First-principles data

a-Al2O3/SnO(001), Sn atom (bonded to 4 O at 2.06 to 2.14 Å and 1 Al at 2.66 Å; 1.9 Å from the defect's centre; 2.0 Å into the SnO from the interface) at a regular Sn-Al bond with added H (charge +1; 0.3 Å into the SnO from the interface) in a stack; PBEsol ΔSCF on HSE06+D3(BJ) geometries (remark: atoms' shifts narrowly missed their lab check; one small model of the interface; the passivant doesn't stay bonded at the defect; the named bond stays whole, and another breaks); ΔEB(Sn 3d) with respect to the mean EB inside the SnO without the defect: 0.65 eV; Sn 3d ΔBE (initial-state part, ref. mean BE inside SnO without the defect): 0.51 eV; final-state contribution to the Sn 3d binding-energy shift relative to the mean line inside defect-free SnO: 0.14 eV
zinc-blende GaAs [F-43m], Se on As's site next to Sn on Ga's site, charge 0, atom: Sn with 3 As at 2.68 to 2.69 Å and 1 Se at 3.17 Å, part of the defect; PBEsol ΔSCF on r2SCAN geometries (remark: such values missed their lab check, which had only other elements; one k-point can split like atoms by about 0.3 eV); Sn 3d core-level binding energy shift relative to substitutional Sn on the Ga site in charge state +1: -1.19 eV